ZnSe (F-43m) at a substitutional N doping level of 6.9×10²⁰ cm⁻³ (Se-site dopant fraction x = 3.12%), periodically doped with neutral impurities, r2SCAN cell parameters from before doping, excluding SOC
functional: r²SCAN
remark: the same calculation in HSE06 missed its lab check
calculated change in the gap between the host-like VBM and CBM on doping: -0.142 eV

Cu-for-Mo substitution at the commensurate tetragonal MoSi$_2$(110)/β-Si$_3$N$_4$(0001) interface, A = 0.53 nm² per solute, coincidence lattice of 3:1 surface meshes, azimuthal rotation 29.9°, Si$_3$N$_4$ strained by 3.1% and 2.8%
functional: PBEsol
remark: not checked against measurements; an idealized interface, with no sites tried inside the Si3N4
min E$_{seg}$ vs. substitutional solute in bulk MoSi$_2$ (E$_{seg}$ < 0: segregation favored): -3.10 eV

Cu(110) (clean surface), ordered monolayer of the phosphonic acid C18H39O3P (R-PO(OH)2 → RPO3H* + ½ H2, R = octadecyl), 3.72 molecules per square nanometre, with 1 in the computational cell
functional: rev-vdW-DF2
remark: this kind of calculation missed its lab check; such changes were mostly too negative; a thicker slab binds a little more weakly
change in work function after coating (Δφ): -0.68 eV

gas-phase conversion of WO$_2$ClF to WO$_2$F$_2$ via protonolysis by HF with release of HCl
functional: CCSD(T)//ωB97X-D3(BJ)
remark: the same calculation in ωB97M-V missed its lab check on activation energies; its basis overbinds saddles with such heavy atoms, so the barrier is probably too low
enthalpy barrier at 298 K with respect to the free reactants on the singlet potential energy surface: 32.5 kJ mol⁻¹

gaseous PdCl2(tmeda), name: dichloro(tetramethylethylenediamine)palladium
functional: ωB97M-V without VV10//ωB97X-D3(BJ)
permanent electric dipole moment: 11.29 D

amorphous multicomponent oxide with In, Ga and Zn cations in a mole ratio of 2:3:1, O atom (bonded to 1 In and 2 Ga; 3.23 Å from the defect) at an O vacancy holding two H (charge +2; as one H on metal and a hydroxyl; the missing O was bonded to 2 In and 2 Ga; nearest metals Ga at 1.9 Å, Ga at 2.4 Å, In at 2.5 Å, In at 3.0 Å and In at 3.4 Å)
functional: LAK on r2SCAN geometries
remark: such values missed their lab check; a learned potential made the glass
¹⁷O quadrupolar coupling constant C_Q: 5.07 MHz

amorphous Ga-Zn-O with Ga:Zn = 2:1, Zn atom (bonded to 4 O at 1.90 to 2.25 Å), non-defective cell, melt-quench realization 6
functional: r²SCAN
remark: such values missed their lab check; a learned potential made the glass
C_Q(⁶⁷Zn): 46.5 MHz
EFG tensor asymmetry: 0.38

V$_3$Si in amorphous form, melt-and-quench model, FM starting guess for the moments
functional: LDA on PBEsol geometries
remark: a learned potential made the glass
mean local moment magnitude: 0.00 μB
largest magnitude of a site magnetic moment: 0.00 μB

a single In adatom at a close-packed step of Ta(110)
functional: transition-state theory on RPBE with PBEsol's prefactor
remark: the same calculation in r2SCAN+rVV10 missed its lab check on barriers; only a scale, as the barrier is under 3 kT
adatom jump rate per path on the terrace at 25 °C: 1.5e+11 s⁻¹
adatom jump rate per path on the terrace at 100 °C: 2.4e+11 s⁻¹
adatom jump rate per path on the terrace at 250 °C: 3.9e+11 s⁻¹
adatom jump rate per path on the terrace at 400 °C: 5.1e+11 s⁻¹

bare (110) facet of GaAs, gain peak (mostly the symmetric C-H stretch of CH3 bonded to N) in the infrared difference spectrum (after less before, reacting groups only, field normal to the surface, 20 cm-1 line width) of the step SiMe3(NMe2) → SiMe3* + NMe2*, 1.4 nm² supercell
functional: r2SCAN+rVV10
remark: the product may have lower forms
harmonic wavenumber: 2923 cm^-1

hydroxylated bixbyite In2O3(111), with 3.4 bridging OH per nm², reaction O-H* + SnCl4 → O-SnCl3* + HCl (first ligand exchange), 1.78 nm² cell
functional: ωB97M-V//r2SCAN+rVV10
remark: r2SCAN+rVV10 missed its lab check on barriers; a lower path may exist
activation energy with respect to the adsorbed reactant: 1.43 eV
ΔE‡ measured from the infinitely separated reactants: -0.50 eV
reverse activation energy from the adsorbed products: 0.29 eV
overall reaction barrier, maximum energy rise from any state to a subsequent state, including product desorption: 1.51 eV

vitreous GeSe$_2$, one triplet O2 molecule, at the transition state in the bottleneck of one simulation cell, centered 2.06 Å from the nearest atom of the unperturbed glass, shortest contact O···Se 2.94 Å
functional: r2SCAN+rVV10
remark: a learned potential made the glass; the search can miss sites where the gas takes an electron or reacts
harmonic vibrational frequency of the guest's highest mode with the glass atoms frozen: 1560 cm^-1
2nd highest harmonic frequency of the guest (host atoms fixed): 180 cm^-1
rigid-host harmonic frequency ω of guest mode 3 (in descending order of frequency): 140 cm^-1
harmonic vibrational frequency of the guest's 4th highest mode with the glass atoms frozen: 100 cm^-1
harmonic vibrational frequency of the guest's 5th highest mode with the glass atoms frozen: 90 cm^-1

amorphous In-Ga-Zn oxide (In:Ga:Zn = 3:1:1), Ga atom (bonded to 4 O; 2.65 Å from the defect) at interstitial H (charge +1; as a hydroxyl; nearest metals In at 2.6 Å, Ga at 2.7 Å, In at 2.7 Å, In at 2.9 Å and In at 3.0 Å)
functional: r²SCAN
remark: such values missed their lab check; a learned potential made the glass
C_Q(⁷¹Ga): -12.8 MHz
EFG tensor asymmetry: 0.88

β-Ga$_2$O$_3$ [No. 12], H at an interstitial site next to a Ge substitutional on Ga, charge state 0, at the Ga site coordinated by 4 O at 1.84–1.87 Å
functional: r²SCAN
net Bader charge of one gallium atom located 3.6 Å from the center of the defect, for the lower-valued of 2 kinds of site there: 1.91 e
Ga QTAIM charge (single atom, 3.6 Å from the defect centre, higher-valued of 2 site types there): 2.00 e
net atomic charge from Bader analysis for one Ga atom 3.7 Å from the center of the defect: 1.99 e
net atomic charge from Bader analysis for one Ga atom 3.8 Å from the center of the defect: 1.91 e
net atomic charge from Bader analysis for one Ga atom 4.2 Å from the center of the defect: 1.99 e

a single Au adatom on bare InP(110)
functional: transition-state theory on PBEsol with r2SCAN+rVV10's prefactor
remark: the same calculation in r2SCAN+rVV10 missed its lab check on barriers; the program warned about an electronic state
adatom hop rate per path along the second-easiest diffusion direction at 25 °C: 0.017 s⁻¹
adatom hop rate per path along the second-easiest diffusion direction at 100 °C: 11 s⁻¹
adatom hop rate per path along the second-easiest diffusion direction at 250 °C: 19000 s⁻¹
adatom hop rate per path along the second-easiest diffusion direction at 400 °C: 1.1e+06 s⁻¹

fourth transition state in the aqueous cleavage of the Si-N bond of Si(NHSiH3)F2-NHSiH3 (a cluster model of silicon nitride) by HF with HCl, 3 further explicit waters, etchant at 1 mol/L, its parts already together, associative path; at this point: H transfer
functional: B3LYP-D4/C-PCM
interatomic distance r(Si-N) for the bond to the departing group: 1.963 angstrom
imaginary frequency magnitude: 432 cm^-1

vitreous Si$_2$N$_2$O, reaction Si-O + CH3OH → Si-OCH3 + H-O of one molecule with one Si-O bond, transition state for one representative 1.64 Å bond, attacked Si coordinated to 1 O and 3 N, leaving O coordinated to 2 Si at 128° to that bond
functional: r2SCAN+rVV10
remark: a learned potential made the glass; the attacked bond doesn't fully break
wavenumber of the imaginary mode with the remaining glass immobilised: 682 cm^-1
distance between the attacked Si and the leaving O: 1.88 angstrom
Si···O separation of the attacked centre and the guest molecule's O: 1.89 angstrom
d(O_molecule–H_transferred): 1.45 angstrom
d(O_leaving–H_transferred): 1.03 angstrom

4H-SiC, H at an interstitial site next to the C self-interstitial, total magnetization (μB): 0 for q = +1, 1 for q = 0
functional: HISS
remark: such values missed their lab check
full width at half maximum of the emission band at 0 K for electron capture at charge +1: 0.52 eV
emission linewidth at 0 K for hole capture by the 0 charge state: 0.50 eV

SiO$_2$ on polar 4H-SiC surfaces, C atom (bonded to 4 Si at 1.79 to 1.86 Å; 2.8 Å from the defect's centre; 1.6 Å into the 4H-SiC from the interface at the Si face (0001) of 4H-SiC) at interstitial H (charge 0; spin moment 1 μB; 1.2 Å into the amorphous SiO2 from the interface at the Si face (0001) of 4H-SiC) in a stack
functional: r2SCAN ΔSCF on HSE06 geometries
remark: atoms' shifts narrowly missed their lab check; one small model of the interface; the mean of any spin-split line
C 1s core-level shift relative to the same atom in the defect-free structure: 0.62 eV

Co [No. 194], freestanding 1.19-nm-thick (0001)-oriented thin film, slab of 6 atomic layers, ordered O adlayer (9.6 atoms/nm²) on the top surface, 300 K, transport along [11$\bar{2}$0]
functional: RPBE on rescaled PBEsol geometries
remark: not checked against measurements
width-normalised Sharvin conductance G$_{Sh}$/W: 13.0 G₀/nm
area-specific ballistic conductance G$_{bal}$/A: 0.828 ×10¹⁵ S/m²
ratio of ballistic conductance per cross-sectional area to that of the bulk: 0.777
conductivity ratio σ/σ$_{bulk}$ assuming equal, constant relaxation times: 0.560
relative contribution of the majority spin channel to the total ballistic conductance: 39 %

monoclinic ZrO2 [P21/c], C on O's site next to Ti on Zr's site, charge -1, spin 1/2, on the O site with 4 Zr at a mean 2.21 Å, about C1 symmetry, nucleus: Ti with 6 O at 1.91 to 2.42 Å and 1 C at 1.99 Å, part of the defect, 1.99 Å from the atom with the most spin
functional: HSE06
remark: this charge is never the stable one
net unpaired spin inside the atomic Voronoi polyhedron: -0.029 electrons
s-orbital spin population in the atom's PAW sphere: -0.001 electrons
p-projected spin magnetization within the atom's PAW sphere: -0.001 electrons
N$_d$↑ − N$_d$↓ in the atom's PAW sphere: -0.032 electrons

SiH$_3$CH$_3$* → CH$_3$* + SiH$_3$* step on Si-terminated tetragonal-phase MoSi$_2$(112) at a C$_6$H$_6$ pre-coverage of 1.8 nm⁻², 1.65 nm² surface supercell
functional: rev-vdW-DF2
remark: not checked against measurements; an adsorbed state may be short-lived
energy of reaction with all species adsorbed separately: -0.54 eV

reaction Ir(acac)(CO)$_2$* → Ir(CH$_3$C(O)CC(CH$_3$)O)(CO)$_2$* + H* on Ir(211) precovered with 2.2 Si per nm², 1.82 nm² cell, acac: acetylacetonate
functional: rev-vdW-DF2
transition-state C–H bond length for the bond being broken: 1.50 angstrom
ν‡ (magnitude of the imaginary frequency, fixed slab): 804 cm^-1
net charge on the adsorbate at the saddle point (Bader partitioning): -0.57 e
ΔZPE‡ (forward): -0.19 eV

BN [No. 216], C substitutional on N next to a Be substitutional on B, lowest-energy structure taken separately for each charge
functional: r²SCAN
remark: not checked against measurements
lowest principal value of the force dipole tensor at defect charge q = 0 (positive when it dilates the crystal): 5.9 eV
intermediate eigenvalue of the elastic dipole tensor in charge state 0 (positive for lattice expansion): 14.9 eV
P$_1$ in the 0 charge state (elastic dipole principal values ordered P$_1$ ≥ P$_2$ ≥ P$_3$, positive for dilatation of the crystal): 14.9 eV

ligand-exchange equilibrium [Al(H$_2$O)$_6$]³⁺ + C$_2$H$_4$NO$_2$⁻ ⇄ [Al(C$_2$H$_4$NO$_2$)(H$_2$O)$_4$]²⁺ + 2 H$_2$O in aqueous medium, ligand, in any protonation state: glycinate
functional: PBE0-D3(BJ)/SMD//B3LYP-D4 with 12 explicit outer waters
remark: the same calculation in ωB97M-V/SMD missed its lab check; the method's mean absolute error on like measurements is 3.3 log units
log10 of the stability constant at 25 °C: 9.1

zinc-blende GaP [No. 216], Ga-site vacancy next to a S substitutional on P, lowest-energy structure taken separately for each charge
functional: r²SCAN
remark: not checked against measurements
V$_{rel}$ (q = -1, E$_F$ = VBM): -10.3 Å³
relaxation volume at charge -1, Fermi level at the bottom of the conduction band: -7.2 Å³
minimum dE_f/dε over defect orientations for biaxial tensile strain in the (001) plane, q = -1, E$_F$ at the VBM: 37 meV/%
maximum dE_f/dε over defect orientations for biaxial tensile strain in the (001) plane, q = -1, E$_F$ at the VBM: 78 meV/%
minimum ∂E$_{form}$/∂ε over orientations, uniaxial tension along [110] with lateral relaxation, charge state -1, Fermi level at E$_v$: 10 meV/%
maximum strain derivative of the defect formation energy over orientations, uniaxial tension along [110], charge state -1, Fermi level at the VBM: 65 meV/%

HfO$_2$:Pr (Pca2₁, 18.8% cation-site substitution, 4.69% of O sites vacant for charge balance), zero pressure, one Hf$_{26}$Pr$_6$O$_{61}$ SQS
functional: r2SCAN+rVV10
remark: the polar phase is strongly distorted
effective coordination number of Pr: 6.9
average bond length of Pr: 2.394 angstrom
effective coordination number of Hf: 6.5
average bond length of Hf: 2.129 angstrom
effective coordination number of O: 3.3
average bond length of O: 2.152 angstrom

Ge [Fd-3m], ordered alloy with Si on 1 of 16 Ge sites, neutral Ge15Si cell of symmetry F-43m, in shear on (111) along [11-2], other stresses relaxed
functional: r²SCAN
strain normal to the shear plane at 21% shear strain: 0.3 %
strain normal to the shear plane at 24.5% shear strain: 0.3 %
strain normal to the shear plane at 28% shear strain: 0.2 %
strain normal to the shear plane at 31.5% shear strain: 0.1 %
strain normal to the shear plane at 35% shear strain: -0.2 %

reaction Ru(chd)(CO)3* + O* → Ru(CO)3* + cyclo[CH(O)CH2CH2CHCHCH]* on Ru(10-15) precovered with 5.9 O per nm², 1.69 nm² cell, chd: 1,3-cyclohexadiene
functional: harmonic transition-state theory on r2SCAN+rVV10//rev-vdW-DF2
remark: the same calculation in rev-vdW-DF2 missed its lab check on clean surfaces' barriers; a ligand is bound by another atom than usual; the layer rearranges into a higher form than its reference, and a lower one may exist; an adsorbed state may be short-lived; the barrier may be far too high, as the path may not begin at the reactant's lowest pose; the search may have missed a lower arrangement of the layer; only an estimate, as no saddle converged; may be too fast, as any rise to the separated fragments isn't counted
log10 of the forward rate constant in s⁻¹ at 200 °C, per site at unit coverages: -5.8
log10 of the forward rate constant in s⁻¹ at 300 °C, per site at unit coverages: -2.3
log10 of the forward rate constant in s⁻¹ at 400 °C, per site at unit coverages: 0.2

Hf$_{0.5}$Zr$_{0.5}$O$_2$:Ba (Pca2₁, 6.25% cation-site substitution, 3.12% of O sites vacant for charge balance), (001) film, 0% biaxial strain, one Hf$_{15}$Zr$_{15}$Ba$_2$O$_{62}$ SQS, lowest-barrier unconstrained switching path found, 32 f.u.
functional: HSE06 on r2SCAN+rVV10 geometries
remark: not checked against measurements
polarization switching barrier: 33.4 meV per formula unit

amorphous In-Zn-O with In:Zn = 1:2, Zn atom (bonded to 4 O; 1.92 Å from the defect) at an O vacancy (charge +2; the missing O was bonded to 1 In and 3 Zn; nearest metals Zn at 1.9 Å, Zn at 2.3 Å, In at 2.3 Å, Zn at 2.6 Å and Zn at 2.9 Å)
functional: r²SCAN
remark: not checked against measurements; a learned potential made the glass; without the cell's charged background, about 0.2 eV higher per unit of positive charge; with the core hole its sign may differ
Zn 1s binding energy shift in the initial-state approximation, relative to the Zn mean in the pristine film: 0.17 eV
Zn 1s BE shift (initial state only, same atom, defective minus pristine): -0.07 eV

bixbyite Dy$_2$O$_3$, Pd at an interstitial site, using elemental reference phases for the atomic chemical potentials
functional: r2SCAN with HSE06 band edges
remark: a lower state may be missing; the guest's 4f shell is frozen; not checked against measurements
E$_{form}$ (E$_F$ at midgap): 3.38 eV
favored charge state for the Fermi level at the gap center: 1 e